DFT results

Q: What does transition-state theory on r2SCAN+rVV10 give for MoCl5 adsorbed on a full inhibitor layer of (dimethylamino)dimethyl(octyl)silane (bound by SiMe2(nOct)(NMe2) → SiC12H28N* + ½ H2; 2.6 per nm²), less one molecule per cell, on clean Mo(110) (1.54 nm² cell) (remark: not checked against measurements; the inhibitors move aside, over an unknown barrier; with estimated vibrations)?
A: The Arrhenius desorption activation energy of the intact molecule at 400 °C is 6.75 eV, the log10(A_des / s⁻¹) for molecular desorption at 400 °C is 18.1, the log10[k_des,mol (s⁻¹)] at 250 °C is -47.0, the log10[k_des,mol (s⁻¹)] at 400 °C is -32.5 and the log10[k_des,mol (s⁻¹)] at 550 °C is -23.3.

Q: What does transition-state theory on optB88-vdW//r2SCAN+rVV10 give for H2 adsorbed on a full inhibitor layer of HCOOH (bound by HCOOH → CHO2* + ½ H2; 7.4 per nm²) on clean W(110) (1.48 nm² cell, gas at 10 Pa) (remark: r2SCAN+rVV10 missed its lab check on layers' densities and losses)?
A: The log10 θ_mol,eq (fractional, non-reactive) at 250 °C is -7.8.

Task: estimate the optB88-vdW//r2SCAN+rVV10 result for the reaction O-H* + MoO2Cl2 → O-MoO2Cl* + HCl at a full inhibitor layer of pyridine (bound by pyridine → C5H4N* + H*; 2.0 per nm²), less one molecule per cell, on amorphous MoO3 with 4.1 OH/nm² (model of the native oxide on Mo) (1.46 nm² cell) (remark: not checked against measurements; a lower path may exist; from a constrained structure, not a true saddle; its electronic state is in doubt; one patch of a glass that a learned potential made; the constraint may raise the top).
Answer: activation energy from the adsorbed state 1.08 eV

Q: What does rev-vdW-DF2//r2SCAN+rVV10 give for the reaction C4H9S* → C4H8S + H* at a full inhibitor layer of diethyl sulfide (bound by Et2S → C4H9S* + ½ H2; 2.7 per nm²) on clean Cu(111) (1.48 nm² cell) (remark: r2SCAN+rVV10 missed its lab check on layers' densities and losses)?
A: The Ea is 1.18 eV, the ΔEr (products adsorbed on the surface) is 0.49 eV, the overall reaction energy to the desorbed, non-interacting products is 1.22 eV and the product desorption energy is 0.73 eV.

Q: What does r2SCAN+rVV10 give for the reaction Co(C5H5)* + H2 → CoH* + CpH on TiN(111), with a full layer of O in the places of the next N, and H on one O in three, carrying the product of O-H* + CoCp2 → O-Co(C5H5)* + CpH (0.93 nm² cell) (remark: not checked against measurements; the precursor's own reaction is doubtful; the reference surface isn't in its lowest form)?
A: The activation energy from the adsorbed state is 0.69 eV, the ΔETS (vs. separated reactants) is 0.60 eV, the largest Ea from a path minimum is 0.82 eV, the energy of the adsorbed products relative to the separated reactants is 0.36 eV, the E(separated products) − E(separated reactants) is 1.64 eV and the ΔE, separated reactants → separated products, annealed surface is 1.39 eV.

Task: estimate the r2SCAN+rVV10 result for the reaction Ru(cymene)(chd·H)* + H2 → RuH(cymene)* + chd·H2 on amorphous HfO2 with 6.7 OH per nm², carrying the product of O-H* + Ru(cymene)(chd) → O-Ru(cymene)(chd·H)* (1.19 nm² cell) (remark: one patch of a glass that a learned potential made).
Answer: length of the new Ru-H bond in the product 1.59 Å

Task: estimate the ωB97M-V//r2SCAN+rVV10 result for tricarbonyl(trimethylenemethane)ruthenium adsorbed on (101) surface of α-cristobalite SiO2 at a coverage of 4.9 OCH3 nm⁻² (1.63 nm² cell) (remark: not checked against measurements).
Answer: ΔE_ads for the molecularly adsorbed state (negative = stable) -0.56 eV

Q: What does rev-vdW-DF2//r2SCAN+rVV10 give for an inhibitor layer of imidazole (bound by imidazole → C3H3N2* + ½ H2) on bare Ru(0001) (1.57 nm² cell) (remark: r2SCAN+rVV10 missed its lab check on layers' densities and losses; this form may be reached only by further steps)?
A: The mean reaction energy of the molecules added between 0 and 0.6 per nm² is -1.44 eV.

Q: What does transition-state theory on r2SCAN+rVV10 give for the reaction Mo(PhEt)2 → Mo(PhEt)* + PhEt (Mo(PhEt)2 = bis(ethylbenzene)molybdenum) on wurtzite CoO(0001) with 5.7 bridging OH per nm² (a model of cobalt's native oxide) (1.40 nm² cell, gas at 10 Pa) (remark: not checked against measurements)?
A: The Arrhenius desorption energy E_des of the gaseous product, T = 250 °C is 0.72 eV, the log10 A (s⁻¹) for desorption of the gaseous product at 250 °C is 17.4 and the common logarithm of k_des in s⁻¹ for the volatile product at 250 °C is 10.4.

Task: estimate the transition-state theory on rev-vdW-DF2//r2SCAN+rVV10 result for the reaction N-H* + Mn(iPr-amd)2 → N-Mn(iPr-amd)* + HiPr-amd (Mn(iPr-amd)2 = bis(N,N'-diisopropylacetamidinato)manganese) on a-Si3N4 with 4.3 NH2/nm² and 4.3 NH/nm² (2.33 nm² cell, gas at 10 Pa) (remark: this method missed its lab check on sticking probabilities; a higher saddle may lie on the way; its edge-sharing tetrahedra may be unusually reactive; one patch of a glass that a learned potential made; the adsorbed molecule has a nearly broken bond; the slab has a lower form).
Answer: log10(net TOF / s⁻¹) at 150 °C, without competing reactions 1.2, log10(net TOF / s⁻¹) at 250 °C, without competing reactions 1.5, log10(net TOF / s⁻¹) at 350 °C, without competing reactions 1.5 and log10(net TOF / s⁻¹) at 450 °C, without competing reactions 1.2

Task: estimate the transition-state theory on ωB97M-V//r2SCAN+rVV10 result for aniline adsorbed on Ge(100)-(2×1):H with one H per dimer atom (1.28 nm² cell) (remark: not checked against measurements).
Answer: log10[k_des,mol (s⁻¹)] at 150 °C 11.8 and log10[k_des,mol (s⁻¹)] at 250 °C 12.7

Q: What does transition-state theory on optB88-vdW//r2SCAN+rVV10 give for MoCl5 adsorbed on a full inhibitor layer of butanethiol (bound by BuSH + NH2* → C4H9S* + NH3; 3.4 per nm²), less one molecule per cell, on Si(100)-(2×1) with one Si–NH2 and one Si–H per dimer and all Si–NH2 sites along the same edge of the row (1.18 nm² cell) (remark: not checked against measurements; with estimated vibrations)?
A: The Arrhenius desorption activation energy of the intact molecule at 400 °C is 1.27 eV, the log10[k_des,mol (s⁻¹)] at 250 °C is 5.4, the log10[k_des,mol (s⁻¹)] at 400 °C is 8.1 and the log10[k_des,mol (s⁻¹)] at 550 °C is 9.9.